Simulation summary

crystal & symmetry & case & functional & remark & result \\
\hline
InGa3P2As2 & R3m & +3.38% shear strain between [0001] and [1-100] & WC & doubtful: the gap is so narrow that the bands may be crossed or inverted & calculated minimum direct band gap 0.106 eV \\
rhombohedral CaPtCu₂ & R3m & - & DFT-LDA & - & density of states within about 0.2 eV of the Fermi energy 0.363 states/eV per atom; mean Fermi velocity ⟨vF⟩ 6.433 10⁵ m/s \\
tetragonal MnSn₂ & P4/mmm & - & DFT-LDA & not the ground state & magnetization M 1.12 μB per atom \\
cubic NaCaCoH₆ & F4̄3m & - & DFT (PBEsol) & - & Hill-averaged shear modulus GH 33.26 GPa; Young's modulus (Voigt–Reuss–Hill average) 80.80 GPa; elastic modulus C11 91.77 GPa; elastic modulus C12 24.89 GPa; elastic modulus C44 33.14 GPa \\
rhombohedral ordered Cd₀.₈Hg₀.₂Se₀.₂Te₀.₈ & R3m & - & r2SCANh & - & calculated VBM–CBM gap 0.87 eV \\
MgZnSe2 & P-4m2 & 2 + 2 superlattice & PET-OMAD-S (machine-learned potential) & - & average lattice thermal conductivity at room temperature 9.982 W/m-K; κL perpendicular to c at room temperature 11.08 W/m-K; lattice thermal conductivity κL along c at room temperature 7.792 W/m-K; isotopically pure lattice thermal conductivity κ_pure at room temperature, averaged over x, y and z 10.37 W/m-K \\
tetragonal CuAl₃P₂Se₂ & P4̄m2 & - & r2SCAN meta-GGA & without LO-TO splitting & top zone-centre optical mode 455 cm-1 \\
HgSe & Pnma & -0.75% biaxial strain in the (100) plane & rVV10 & - & frequency of the lowest Γ-point optical mode (negative values denote imaginary frequencies) 16.28 cm-1 \\
orthorhombic BaInZn₂Ge & Imm2 & - & HSE06 hybrid DFT & - & density of states within about 0.2 eV of the Fermi energy 0.196 states/eV per atom \\
VInF3 & Pm-3m & -2% biaxial strain in the (111) plane & HSE06 hybrid DFT & - & ω_max(Γ) of the simulation cell 498.0 cm-1; largest atomic spin magnetic moment 2.441 Bohr magnetons; energy relative to the unstrained structure 3.344 meV per atom; avg. in-plane stress (+ = tension) -1.809 GPa \\
orthorhombic AcLuSe₃ & Cmcm & - & OFR2 & - & calculated VBM–CBM gap 0.71 eV \\
rhombohedral B₅P₂AsSb₂ & R3m & - & HSE06 hybrid DFT & - & calculated VBM–CBM gap 0.99 eV \\